Calculated properties

[RPBE on r2SCAN geometries] ZrSi2 in No. 63, Na at the Zr position (Na_Zr) (remark: not checked against measurements): solution energy of Na relative to bulk Na and bulk Zr = 3.35 eV